DFT results

Formula, Space group, Case, Functional, Remark, Result, measured
Ca2FeSbO6, P21/c, "Mn substituting for Fe, 1 in 4", r²SCAN, not the ground state, net magnetic moment of the simulation cell (spin only) 19 μ_B; maximum spin magnetic moment on a single atom 4.064 μ_B, -
triclinic Al7In4GeP12, "P1, no. 1", distant dopant pair, r2SCAN+D3(BJ)-ATM, doubtful: the reference from which the result counts may be unsound, defect pairing energy (negative when pairing is favourable) -0.218 eV, -
MnCaCl4, -, "substitutional Ga impurity at the Mn site (Ga(Mn)) in a sheet, site fraction 1/6", r²SCAN, -, theoretical largest energy gap near the Fermi level 1.531 eV; theoretical highest occupied to lowest unoccupied eigenvalue gap 0.638 eV, -
orthorhombic Ga5As3Te3, "Pmm2, no. 25", "neutral Te vacancy (V(Te)) (3-fold site), 66-atom supercell", GGA-PBEsol, -, electronic density of states near the Fermi level (within about 0.4 eV) 0.099 states/eV per atom, -
monoclinic InNaK2Br4, "P2/m, no. 10", "neutral K vacancy (V(K)) (site 2 of 2), 32-atom supercell", r2SCAN+D3(BJ), -, net magnetic moment of the simulation cell (spin only) 1 μ_B; maximum spin magnetic moment on a single atom 0.096 μ_B, -
tetragonal ZnPd4Ba2As3, "P-4m2, no. 115", "substitutional Au impurity at the Pd site (Au(Pd)) (site 2 of 3), site fraction 1/16", r2SCAN-L, doubtful: it includes the strain energy of another functional's geometry, substitution energy E_sub 0.43 eV, -
cubic IrPTe, "P213, no. 198", -, PET-OMAD-S (machine-learned potential), -, lowest ω_opt(Γ) (< 0 if imaginary) 102.1 cm-1, -
TaTi2, -, "(10-11) film, ~9 Å thick, outermost Ti replaced by Hf", r²SCAN, -, work function 4.32 eV, -
monoclinic Ta2Ti3C4, "C2/m, no. 12", "(001) slab, film 13.0 angstroms in thickness", r2SCAN+SOC, -, work function 3.80 eV, -
monoclinic ordered Mg0.25Cd0.75S0.75Te0.25, "Cm, no. 8", "neutral Cd vacancy (V(Cd)) (site 4 of 6), 32-site supercell, all Δμ = 0 relative to the elemental phases", PET-MAD-S 1.6 (machine-learned potential), -, formation energy 2.49 eV, -
monoclinic TiCrAgS4, "P2/m, no. 10", "substitutional Cd impurity at the Cr site (Cd(Cr)), site fraction 1/4", r²SCAN, -, cell length a 6.086 Å; lattice parameter b 3.525 Å; unit-cell parameter c 12.61 Å; average distance from the impurity site to the 6 nearest atoms 2.601 Å; atomic volume change ΔΩ/Ω0 2.070 %, -
tetragonal ordered Cd0.4Zn0.6S0.8Se0.2, "I-4m2, no. 119", -, GGA-PBEsol, without LO-TO splitting, highest Γ-point phonon frequency 314 cm-1, -
inverse perovskite InSc3N, -, "substitutional Pd impurity at the In site (Pd(In)), 25% Pd doping", r²SCAN, -, cell length a 4.446 Å; average distance from the impurity site to the 12 nearest atoms 3.082 Å; atomic volume change ΔΩ/Ω0 -1.130 %, -
cubic CuPd3, "Pm-3m, no. 221", -, r²SCAN, doubtful, mean magnitude of the group velocity on the Fermi surface 3.432 10⁵ m/s, -
orthorhombic PtMoHf2Si2, "Pmn21, no. 31", "substitutional vanadium impurity at the Hf site (9-fold site), site fraction 1/8", PET-OMat-S (machine-learned potential), -, substitution energy E_sub 1.37 eV, -
Sr3TiAl2O9, P-3m1, "neutral O vacancy (next to 2 Al), 45-atom cell, from the pure elements", HSE, doubtful: it includes the strain energy of another functional's geometry, formation energy -1.90 eV, -
MnSbS2Br, C2/m, "Cr substituting for Mn (next to 4 Br and 2 S), 16.7% Cr", r²SCAN, -, net magnetic moment of the simulation cell (spin only) 29 μ_B; maximum spin magnetic moment on a single atom 4.472 μ_B, -
Ti5Cu2Al3, P-1, "neutral Ti-on-Al antisite (next to 3 Al, 1 Cu and 8 Ti), 30-atom cell, from the pure elements", GGA-PBEsol, -, formation energy 1.06 eV, -
tetragonal Al4Mg8Ba, "I4/mmm, no. 139", -, HSE, -, electronic density of states near the Fermi level (within about 0.4 eV) 0.336 states/eV per atom, -
hexagonal Hg2U, "P6/mmm, no. 191", "(11-20) slab, film 12.7 angstroms in thickness", GGA-PBEsol, -, magnetization M 1.05 μ_B/atom, -
monoclinic In3Ag7, "C2/m, no. 12", -, HSE, doubtful: it includes the strain energy of another functional's geometry, formation energy per atom -0.06 eV/atom, -
tetragonal indium(II) telluride, "I4/mcm, no. 140", -, GGA-PBEsol, -, cell length a 8.324 Å; unit-cell parameter c 7.055 Å; crystal density 6.588 g/cm³; mean nearest-neighbour distance 3.000 Å; minimum nearest-neighbour distance 2.831 Å, "a = 8.444, c = 7.136 Å (B37), density = 6.29 g/cm³ (298 K)"
Sc8As3Te3Se, R-3m, -, HSE, -, electronic density of states near the Fermi level (within about 0.4 eV) 0.400 states/eV per atom, -
ordered W0.5Mo0.5S0.5Se1.5, -, "substitutional In impurity at the W site (In(W)) in a sheet, site fraction 1/6", r2SCAN+rVV10, doubtful, theoretical largest energy gap near the Fermi level 0.330 eV; theoretical highest occupied to lowest unoccupied eigenvalue gap 0.330 eV, -